DFT results

AlF on Al-terminated ZrAl3(110) with the ZrAl₃-type (D0₂₃) structure was studied in RPBE//rev-vdW-DF2 (remark: the same calculation in rev-vdW-DF2 missed its lab check on binding energies), where its harmonic free energy of adsorption at 10 Pa (200 °C) equals -0.37 eV, its harmonic free energy of adsorption at 10 Pa (300 °C) equals -0.14 eV and its harmonic free energy of adsorption at 10 Pa (400 °C) equals 0.08 eV.
The reaction CH3* + H* → CH4(g) (recombinative desorption) at two neighbouring rebonded atoms at a step's foot (Ge-CH3 and Ge-H) on otherwise adsorbate-free Si(001)-(2×1) slab containing rebonded SB steps (4.73 nm² cell) was studied in rev-vdW-DF2//r2SCAN+rVV10 (remark: not checked against measurements; a structure isn't fully relaxed; its electronic state is in doubt; other bonds change too; the steps were kept buckled, though a level form with spins is lower in some methods), where its reaction energy (to the separated products) equals 0.80 eV and its desorption energy of the gaseous product equals 0.01 eV.
the reaction AlH3(N(CH3)3)* → AlH3* + N(CH3)3* on Al-terminated Al3Ti(110) precovered with 17.9 Ti per nm² (1.4 nm² cell) was studied in r2SCAN+rVV10//rev-vdW-DF2 (remark: the same calculation in rev-vdW-DF2 missed its lab check on clean surfaces' barriers; may include the slab's own magnetism; the program warned about an electronic state; an adsorbed state may be short-lived; it may split as it lands; the surface itself rearranges; further bonds break past the saddle), where its activation barrier from the adsorbed reactant equals 0.86 eV.
Diffusion of the Cd_N-Va_N complex in TiTaN2 (I4_1/amd) (an ordered alloy) was studied in RPBE on r2SCAN geometries (remark: the same calculation in r2SCAN missed its lab check; diffusion in real samples may be far faster), where its activation energy of diffusion with equilibrium vacancies (against N2) equals 3.20 eV.
Y on Al's site next to a vacancy of O in α-Al2O3 (R-3c) (net spin 1 μB at charge +3 and 0 μB at charge +2) was studied in DD-r2SCAN (remark: such barriers missed their lab check, and real ones can be far lower), where its classical capture barrier from the configuration-coordinate curves (hole capture at charge +2) equals 0.01 eV and its Marcus capture barrier (hole capture at charge +2) equals 0.02 eV.
the polar Pca2₁ phase of HfO2 doped with N on 3.12% of anion sites and compensated by vacancies on 1.56% of O sites (clamped to the polar phase's (111) plane at 0% biaxial strain, in its own lowest orientation, Hf32O61N2 cell) was studied in DFT-PBEsol (remark: not checked against measurements), where its energy relative to the polar Pca21 film equals 0.0 meV per formula unit.
An ordered monolayer of the carboxylic acid C12H22O2 (R-COOH → RCOO* + ½ H2, R = undec-10-enyl) on clean NiAl(110) surface (4.33 molecules per nm², 1 per cell) was studied in BEEF-vdW on rev-vdW-DF2 geometries (remark: not checked against measurements), where its reaction energy per molecule (from the uncoated surface and the gas, negative if favourable) equals -2.12 eV and its work function of the uncoated surface equals 4.93 eV.
Ge (Fd-3m) with Mg on 0.781% of the Ge sites (3.4×10²⁰ cm⁻³) (periodic array of neutral dopants, at the undoped r2SCAN lattice, no spin-orbit coupling, conduction band edge taken at L) was studied in DFT-r2SCAN (remark: not checked against measurements), where its energy of the conduction valley at Γ relative to the band edge (undoped host) equals -0.062 eV, its change on doping in the energy of the conduction valley at Γ relative to the band edge equals 0.003 eV, its energy of the conduction valley at 0.81 of the way from Γ to X relative to the band edge (undoped host) equals 0.346 eV and its change on doping in the energy of the conduction valley at 0.81 of the way from Γ to X relative to the band edge equals -0.005 eV.
In_Ga–Li_Ga in beta-Ga2O3 (C2/m) (charge -1, spin 1/2, on the Ga site with 4 O at a mean 1.84 Å and the Ga site with 6 O at a mean 2.00 Å, about C1 symmetry, nucleus: O with 1 Ga at 1.98 Å, 1 Li at 2.00 Å and 1 In at 2.17 Å, with the most spin) was studied in PBEsol on HSE06 geometries, where its isotropic ¹⁷O hyperfine coupling a equals -20.7 MHz, its axial ¹⁷O hyperfine coupling b (A∥ = a + 2b) equals -88.0 MHz, its quadrupole coupling eQVzz/h of ¹⁷O equals -7.88 MHz and its net spin on the atom (in its Voronoi cell) equals 0.610 electrons.
the reaction CH3* → CH2* + H* on Si-terminated NiSi2(111) precovered with 3.5 CH3 per nm² (1.15 nm² cell) was studied in rev-vdW-DF2 (remark: not checked against measurements), where its reaction energy (each species adsorbed separately) equals 0.87 eV.
An O atom (bonded to 1 In and 2 Ga at 1.85 to 2.12 Å) in amorphous In-Ga oxide (In:Ga = 1:5) (defect-free, quenched sample 6) was studied in HSE06 on r2SCAN geometries (remark: such values missed their lab check; a learned potential made the glass), where its quadrupole coupling C_Q of ¹⁷O equals 5.80 MHz.
gaseous GaCl(NMe2) (name: chloro(dimethylamido)gallium) was studied in ωB97M-V//ωB97X-D3(BJ) (remark: the ion is at best metastable), where its change in the cation's energy on relaxing from the neutral's geometry equals -1.26 eV.
An O atom (bonded to 4 In at 2.10 to 2.32 Å) in amorphous In-Ga-Zn oxide (In:Ga:Zn = 10:1:1) (defect-free, quenched sample 6) was studied in DFT-r2SCAN (remark: such values missed their lab check; a learned potential made the glass), where its quadrupole coupling C_Q of ¹⁷O equals -2.30 MHz and its field-gradient asymmetry η equals 0.60.
Within rev-vdW-DF2, dissociation of adsorbed Cu(CH3C(O)CHC(CH2)O) into adsorbed Cu and adsorbed CH3C(O)CHC(CH2)O on the Al/Cu-terminated (001) surface of η2-CuAl, indexed with b < c < a is found to have a Cu-O distance in the transition state (breaking bond) of 3.33 Å, a magnitude of the transition state's imaginary frequency (rigid slab) of 40 cm-1, a net Bader charge on the adsorbate in the transition state of -2.06 e and a zero-point correction to the forward barrier of 0.00 eV.
Al_i in o-HfO2 (Pca2_1) (in the growth that favours it most, with chemical potentials relative to the elements of -0.37 eV for Al) was studied in r2SCAN with HSE06 band edges (remark: a lower state may be missing; not checked against measurements), where its formation energy with Fermi level at valence band top (charge -2) equals 16.38 eV and its formation energy with Fermi level at valence band top (charge -3) equals 21.81 eV.
Within HISS, an O dangling bond (backed by one Al and one H) with Cl in place of the O near the interface of amorphous Al2O3 on monolayer WSe2 (0.8 Å into the amorphous Al2O3 from interface 2) (remark: one site in one model; not checked against measurements) is found to have a passivation reaction energy (negative if exothermic) exchanging atoms with Cl2 molecules and O2 molecules (Fermi level at mid-gap of monolayer WSe2) of 0.98 eV.